DFT results

1. ordered ZnS$_{0.5}$Se$_{0.5}$ (P3m1, no. 156), at 3 GPa: PET-OMat-S+D3(BJ) (machine-learned potential) (remark: without LO-TO splitting) highest optical phonon frequency at Γ 350 cm-1
2. Y$_2$RhZn (P4/mmm, no. 123), biaxially strained by -1.5% in the (001) plane: MACE-MPA-0 (machine-learned potential) (remark: without LO-TO splitting) highest optical phonon frequency at Γ 146 cm-1